Simulation summary

Calculations on the band of the O-H stretch of hydrogen-bonded OH bonded to Mo and Si (one mode per cell) at the reacting site before the step O-H* + O-MoOCl3* → (O)2MoOCl2* + HCl (earlier: MoOCl4 binds at O-H and loses Cl as HCl) on SiO2 (amorphous, surface OH: 4.1 nm⁻²) (A_cell = 1.5 nm²) with r2SCAN+rVV10 (remark: one small patch, and a learned potential made the glass) yield a mean length of the bonds involved in the stretch of 0.978 Å, a bond-parallel Cartesian force constant k_∥ between the two bonded atoms of 41.4 eV/Å² and a hydrogen-to-oxygen distance in the hydrogen bond of 1.85 Å.

With r²SCAN, we obtain for the point defect Si(La) in A-type La2O3 (total spin moment of 1 μB in the 0 charge state and 0 μB in the -1 charge state, with a metastable structure in the 0 charge state) (remark: one charge is never the lowest (negative U); such energies were too low in their lab check) a vertical photoluminescence energy for electron capture at charge 0 of 0.07 eV and an E_opt (vertical), electron photoionization to the conduction band from charge -1 of 2.55 eV.

Calculations on an ordered monolayer of the alcohol C8H18O (R-OH → RO* + H*, R = octyl, H* on a surface anion) on bare MgO(100) (3.79 molecules per nm², 1 per cell) with r2SCAN+rVV10 on rev-vdW-DF2 geometries (remark: this kind of calculation missed its lab check; such changes were mostly too negative; protons moved, so the layer isn't quite the equation's product) yield a ΔΦ (vacuum level shift, no band bending) of -0.46 eV.

Calculations on an O vacancy with added 2 H near the interface of monoclinic HfO2(001) on amorphous SiO2 (0.7 Å into the monoclinic HfO2 from interface 1) with r²SCAN (remark: one site in one model; not checked against measurements) yield a total detachment energy of 2 H to free atoms at unchanged charge state +2 of 4.98 eV, a total detachment energy of 2 H to free atoms at unchanged charge state +1 of 4.06 eV, a total detachment energy of 2 H to free atoms at unchanged charge state 0 of 6.17 eV, a binding energy (positive if bound) relative to 2 free H atoms (Fermi level at mid-gap of monoclinic HfO2) of 4.98 eV and a binding energy (positive if bound) relative to 2 free H atoms (Fermi level at the CBM of monoclinic HfO2) of 6.17 eV.

Calculations on the reaction Cu(CH3CH(CH2)CH3)* → Cu(CH3C(CH2)CH3)* + H* on Al/Cu-terminated θ-CuAl2(101) with rev-vdW-DF2 (remark: this method missed its lab check; a bond is so stretched that an adsorbate may be little more than its pieces) yield an E_TS − E_IS, with the adsorbed reactant as initial state of 0.82 eV.

Calculations on AlAs (aluminum arsenide) (F-43m) (pulled along [100] under a steady isostatic pressure of 4 GPa, otherwise free to deform, stress and strain zeroed after pressurization) with r²SCAN (remark: not checked against measurements; approximate; only a few wavevectors were tested) yield an ideal strength (true stress, limited by elastic instability) of 26.8 GPa and a tensile engineering strain at first instability of 25.7 %.

Calculations on the etch step (*Ge)SiBr3 + H2O(g) → *GeH + SiBr3(OH)(g) (H2O breaking the last Si-Ge back bond) on (111) surface of germanium with every outermost atom terminated by a single hydrogen atom (1.25 nm² slab model) with RPBE//r2SCAN+rVV10 (remark: r2SCAN+rVV10 missed its lab check on barriers) yield an E(TS) − E(adsorbed reactants) of 1.51 eV, a transition state energy E_TS referenced to the free reactants of 1.58 eV, a reverse barrier height measured from the adsorbed product state of 2.29 eV and an overall energy barrier (largest increase from any state to a subsequent one, including desorption) of 1.58 eV.

With r²SCAN, we obtain for the Ti-Al compound TiAl (P4/mmm) (L1₀, (111)[11-2] shear, other stresses relaxed) (remark: not checked against measurements; run without spin, though a magnetic state lies lower at the highest stress; in r2SCAN an instability sets in before the peak) an engineering shear strain at peak shear stress of 21 %.

Calculations on an In atom (bonded to 5 O at 2.08 to 2.19 Å) (the lower in coupling of 2 such) in amorphous oxide with a metal composition of In:Ga:Zn = 5:1:6 (defect-free, melt-quenched sample 6) with r²SCAN (remark: such values missed their lab check, which had only other elements; a learned potential made the glass) yield a quadrupole coupling constant C_Q of ¹¹⁵In of 43 MHz and an electric-field-gradient (EFG) asymmetry η of 0.57.

Calculations on the F(O)–Mg(Ti) center in rutile TiO2 (P4_2/mnm) (charge -1, atom: O with 2 Ti at 1.85 to 1.89 Å and 1 Mg at 2.04 Å, 2.0 Å from the defect) with r2SCAN ΔSCF (remark: such values missed their lab check) yield a ΔBE(O 1s) vs. defect-free bulk of -0.18 eV, an O 1s initial-state CLS vs. defect-free bulk of -0.30 eV and a final-state term of the O 1s CLS (referenced to the defect-free bulk) of 0.12 eV.

With r2SCAN-D4/SMD//B3LYP-D4, we obtain for H3PO4 attack on a Ge(OH)3-OGe(OH)3 cluster representing GeO2 with Ge–O bond rupture in aqueous medium (microsolvated by 2 extra waters, 1 mol/L etchant, associative route) (remark: this method missed its lab check) a Δ‡G at 25 °C (greatest increase from the reactants or any preceding local minimum) of 28.4 kJ mol⁻¹ and a decadic logarithm of the Eyring–Polanyi rate per bond in s⁻¹ at 25 °C with etchant at 1 mol dm⁻³ of 7.8.

With r2SCAN + defect scattering theory, we obtain for the C(i)–V(Mo) center in Al-Mo compound Al8Mo3 (C2/m) (vacancy on the 4i Mo site, in a hole beside the vacant site, cell with β = 101°) (remark: not checked against measurements; only the initial slope, as a whole at.% may add far less; may not be converged with the cell's size) an isotropic average of the dilute-limit defect resistivity per at.% of 11200 μΩ cm per at.%, a dρ_0,a/dc (c → 0) of 8430 μΩ cm per at.%, a specific residual resistivity along the b axis (dilute limit) of 16100 μΩ cm per at.% and a specific residual resistivity along the c axis (dilute limit) of 9340 μΩ cm per at.%.

With PW6B95-D3(BJ)//ωB97X-D3(BJ), we obtain for the product complex of the gas-phase silylation Sc(Me-amd)Cp2 + SiH4 → Sc(Me-amd)(SiH3)Cp + CpH (singlet; Me-amd: N,N'-dimethylacetamidinate) (remark: not checked against measurements) an enthalpy change from the free reactants at 298 K of 144.5 kJ mol⁻¹.

With r2SCAN+rVV10, we obtain for a shorted capacitor of polar (Pca21) Hf0.5Zr0.5O2 (001) between Si-ended CoSi2(001) electrodes (8 cation planes thick, ordered alloy, fluorite-type CoSi2 strained to fit the film, abrupt single-domain model, polarization counted from cubic fluorite, with 1/2 H added for each outermost cation at its top interface, polarized away from the top interface, at the interface that the polarization points away from) (remark: not checked against measurements; the electrode is strained by up to 5.1%) an areal density of H(film)–Si(electrode) contacts of 3.8 per nm², a shortest H(film)–Si(electrode) distance of 1.54 Å, an average H–Si contact length (H in the film, Si in the electrode) of 1.54 Å, an areal density of O(film)–Si(electrode) contacts of 7.6 per nm², a shortest O(film)–Si(electrode) distance of 1.68 Å and an average O–Si contact length (O in the film, Si in the electrode) of 1.68 Å.

Calculations on heavily doped InAs (F-43m) with 3.12% substitution of In by Ca ([Ca] = 5.6×10²⁰ cm⁻³) (periodically arranged neutral impurities, cell dimensions from r2SCAN+rVV10 for the undoped crystal, no spin-orbit interaction) with LAK on r2SCAN geometries (remark: not checked against measurements) yield a scattering potential of the dopant for valence band holes (product of cell volume and r.m.s. matrix element, wave vector change 0.52 Å⁻¹, 0.24 eV from the band edge) of 41 eV Å³.

With r²SCAN, we obtain for the Al(Ga)–N(i) center in wurtzite GaN (P6_3mc) (charge +3, C3v symmetry, local vibrational mode: the 5th highest of 6, in a phonon gap) a mode kinetic energy fraction on N at 2.18 Å from the defect's Al of 0.55, a fraction of the mode's kinetic energy localized on the defect's Al atom of 0.14, a fraction of the mode's kinetic energy on one N atom 1.12 Å from the defect N atom of 0.07, a fraction of the mode's kinetic energy localized on the defect's N atom of 0.06, a squared amplitude of the normalized mass-weighted eigenvector on a Ga atom 2.68 Å from the defect Al, largest of 3 such values of 0.02 and a kinetic energy fraction of the mode localized on the 2nd largest contributor of the 3 Ga neighbors at 2.68 Å from the defect Al of 0.02.

With binary-encounter-Bethe (BEB) theory on Hartree-Fock orbitals with an ωB97M-V threshold, we obtain for gaseous SiMe4 (name: tetramethylsilane) (remark: this method missed its lab check) a maximum total ionisation cross section by electron impact of 15.5 Å².

With optB88-vdW//rev-vdW-DF2, we obtain for atomic Si adsorbed on Si-terminated Mo3Si(110) precovered with 8.9 C per nm² (1.35 nm² cell) (remark: the same calculation in rev-vdW-DF2 missed its lab check on clean surfaces; the surface itself rearranges; the layer rearranges into a higher form than its reference, and a lower one may exist; an adsorbed atom has sunk below the surface; an adsorbed state may be short-lived; may include a further rebuilding of the surface) an E_f (vs. SiH4(g), H2(g)) of 0.48 eV and an E_ads − E_ads(clean surface), positive if weaker of 0.87 eV.

With r2SCAN + Boltzmann transport, we obtain for the W-Ni compound WNi4 (I4/m) (remark: this method missed its lab check) an electron-phonon resistivity at 673 K along [100] of 74.0 μΩ cm, an electron-phonon resistivity at 673 K along [001] of 45.2 μΩ cm and an average electrical resistivity over crystal directions at 673 K, phonon scattering only of 61.0 μΩ cm.

Calculations on the point defect Cl(i) in cubic ZnS with HSE06 yield a d_min(Cl–S), q = +1 of 2.09 Å and a d_min(Cl–Zn), q = -1 of 2.34 Å.

With harmonic transition-state theory on RPBE//rev-vdW-DF2, we obtain for the H-transfer step from adsorbed CH2CH to the Ir(100) surface, CH2CH* → CH2C* + H* a base-10 logarithm of the forward reaction rate constant in s⁻¹ at 200 °C of 6.2, a base-10 logarithm of the forward reaction rate constant in s⁻¹ at 300 °C of 7.6, a base-10 logarithm of the forward reaction rate constant in s⁻¹ at 400 °C of 8.5 and a log10 of the reverse rate constant in s⁻¹ at 300 °C, per site at unit coverages of 4.7.

With PBEsol, we obtain for the band of the O-H stretch of weakly hydrogen-bonded OH bonded to Ga and In (one mode per cell) at the reacting site after the step O-H* + Si2Cl6 → O-Si(SiCl3)Cl2* + HCl (SiCl3 = trichlorosilyl) on InGaZnO4 (amorphous, surface OH: 6.9 nm⁻²) (A_cell = 1.2 nm²) (remark: one small patch, and a learned potential made the glass; the product may have lower forms) a mean length of the bonds involved in the stretch of 0.982 Å.

Calculations on an N vacancy (charge 0; spin moment 1 μB; 4.0 Å into the Al0.25Ga0.75N from the interface at the Ga face (0001) of Al0.25Ga0.75N; nearest its centre are Ga at 1.9 Å, Al at 1.9 Å and Ga at 2.0 Å) in a stack of Al2O3 on Al0.25Ga0.75N(0001) with PBEsol on HSE06 geometries (remark: atoms' shifts narrowly missed their lab check; one small model of the interface; the glass has partly ordered) yield a defect-induced N 1s XPS binding energy shift in the initial-state approximation for the one atom of the lower-valued of 2 types located 3.3 Å from the center of the defect of -0.14 eV and a defect-induced N 1s XPS binding energy shift in the initial-state approximation for the one atom of the higher-valued of 2 types located 3.3 Å from the center of the defect of -0.05 eV.

Calculations on gaseous Cu(acac)(NCMe) (name: (acetonitrile)(acetylacetonato)copper) with B2GP-PLYP-D3(BJ)//ωB97X-D3(BJ) (remark: not checked against measurements) yield a vertical detachment energy of the isomerized anion of 1.79 eV.